When I transfer from adsorbed CH3CH2I to the surface, leaving adsorbed C2H5, on Rh(111) already bearing 1.9 MeCp ligands per square nanometer (slab cell with a surface area of 1.57 nm²) is calculated with RPBE//rev-vdW-DF2 (remark: any barrier to entering the layer is left out), the energy of the transition state relative to the gas-phase reactant is 0.65 eV.
When the reaction AlH(CH3)2* → Al(CH3)2* + H* on Al/Ni-terminated NiAl(110) precovered with 2.4 dmap per nm² (1.64 nm² cell, dmap: 1-dimethylamino-2-propoxide) is calculated with RPBE//rev-vdW-DF2 (remark: the layer rearranges into a higher form than its reference, and a lower one may exist; the layer rearranges into a lower form than its reference; the layer has a lower arrangement that the search missed; only an estimate, as no saddle converged), the reverse activation barrier from the separately adsorbed products is 0.79 eV.
We ran r²SCAN on an O atom (bonded to 1 In, 1 Ga and 2 Zn; 3.03 Å from the defect) at an O vacancy holding two H (charge 0; as two H on metals; the missing O was bonded to 4 Zn; nearest metals Zn at 1.9 Å, Zn at 1.9 Å, Zn at 1.9 Å, Zn at 2.2 Å and Ga at 3.5 Å) in amorphous InGaZnO_x (In/Ga/Zn molar ratio 5/1/6) (remark: such values missed their lab check; a learned potential made the glass) and found that its quadrupole coupling C_Q of ¹⁷O is 2.12 MHz and its field-gradient asymmetry η is 0.82.
We ran harmonic transition-state theory on optB88-vdW//rev-vdW-DF2 on the reaction MoCp2Cl2* → MoCp2Cl* + Cl* on Mo(110) precovered with 1.7 (Cp) per nm² (slab cell with a surface area of 1.75 nm²) (remark: the same calculation in rev-vdW-DF2 missed its lab check on clean surfaces' barriers; an adsorbed state may be short-lived; the path may rise further; only an estimate, as no saddle converged; may be too fast, as any rise to the separated fragments isn't counted; further bonds break past the saddle) and found that its log10 of the forward rate constant in s⁻¹ (200 °C) is 8.7, its log10 of the forward rate constant in s⁻¹ (300 °C) is 9.4 and its log10 of the forward rate constant in s⁻¹ (400 °C) is 9.9.
We ran PBEsol on r2SCAN+rVV10 geometries on a free-standing (001) slab of antipolar orthorhombic (Pbca) ZrO2 with 6 cation layers (2 O replaced with 2 NH per face per 53 Å² surface unit cell, indices based on a 10.1 × 5.3 × 5.1 Å unit cell) (remark: not checked against measurements) and found that its surface energy (mean of both faces, relative to the crystal and free NH3 and H2O at 0 K) is 2.3 J/m2, its energy relative to the bulk monoclinic (P21/c) phase and free NH3 and H2O at 0 K is 667.9 meV per cation and its energy of the crystal that it was cut from relative to the bulk monoclinic (P21/c) phase is 41.0 meV per cation.
We ran LDA on antipolar Pbca-Hf0.25Zr0.75O2 with 3.12% of the host cations replaced by magnesium and 1.56% of the oxygen sites left vacant to compensate (no applied stress, one SQS realization with cell contents Zr24Hf7MgO63) (remark: not checked against measurements) and found that its shortest edge of the pseudocubic cell is 4.976 Å, its middle edge of the pseudocubic cell is 5.035 Å and its longest edge of the pseudocubic cell is 5.194 Å.
We ran LC-ωPBE-D3(BJ)/SMD//B3LYP-D4 on the aqueous SiF3-N(CH3)SiH3 + H3PO4 reaction (Si–N cleavage, SiCN cluster model) (3 additional explicit waters, etchant concentration 1 mol/L, associative mechanism, alternative to the lowest-energy path located) (remark: this method missed its lab check; rough, as a constrained structure stands in for a saddle; ωB97M-V's Si-N barriers are far below those from measured etch rates) and found that its Gibbs energy barrier at 25 °C (largest rise from the reactants or any minimum reached first) is 53.7 kJ/mol.
We ran PBEsol on HSE06 geometries on the Sr_Hf–Sr_Hf pair in ferroelectric orthorhombic hafnium dioxide (charge -1, spin 1/2, about C1 symmetry, nucleus: Hf with 7 O at 2.01 to 2.29 Å, 2.09 Å from the atom with the most spin) (remark: the electron may be partly the host's own) and found that its net spin on the atom (in its Voronoi cell) is -0.007 electrons.
We ran PBEsol ΔSCF on r2SCAN+rVV10 geometries on a C atom (in C2H3O; bonded to 3 H and C) of reacted acetic acid (split into C2H3O (on Ta), O (on Ta) and H (on Ta)) on bare θ-TaN(0001), ending in Ta (coverage 1.12 per nm²) (remark: its lab check passed, but had no case like this; the surface is metastable, as it has a lower form; other products may be lower) and found that its core-level C 1s binding energy (from the Fermi level, calibrated to one measured line) is 284.75 eV.
We ran r2SCAN+rVV10 on Cl-doped 2H-MoSe2 (P63/mmc, 6.25% of Se sites substituted, 2.0×10²¹ cm⁻³) (bulk van der Waals crystal, ordered neutral dopants, lattice fixed at undoped-host r2SCAN+rVV10 values, 3m site) (remark: not checked against measurements; another form is close in energy, and other methods may prefer it; rough, as the carriers share unlike valleys) and found that its mean linear lattice strain if the cell were freed is -0.139 %, its lattice strain along c if the cell were freed is -0.344 %, its lattice strain perpendicular to c if the cell were freed is -0.036 %, its linear lattice strain per dopant density is -0.69 Å³ and its computed change in the band gap from the dopants' lattice strain alone is -0.017 eV.
We ran PBE0-D3(BJ) on r2SCAN+rVV10 geometries on the reaction Si-N + CH3OH → Si-OCH3 + H-N of one molecule with one Si-N bond in amorphous SiBCN with 8% H (modelled as Si28B24N54C8H10) (mean over 3 typical bonds) (remark: barely checked against measurements; the glass is a bond-switching model; this glass's gap and easiest reactions may be those of defects; probably about 0.2 eV too low, to judge by coupled cluster on molecules; many such bonds gave no path; at some sites the attacked bond doesn't fully break) and found that its transition-state energy (relative to the free gas and the empty glass) is 2.60 eV and its activation barrier (from the molecule's lowest state beside the bond) is 2.73 eV.
We ran PBEsol on the band of the wag of AsH2 bonded to Ge (one mode per cell) at the reacting site after the step AsH3(g) → AsH2* + H* (at the two atoms of one dimer (bare Ge and bare Ge)) on clean, 2×1-reconstructed (001) face of germanium (2.6 nm² per periodic cell) (remark: not checked against measurements; the product may have lower forms) and found that its infrared intensity (per cell, field normal to the surface) is 3.0 km/mol.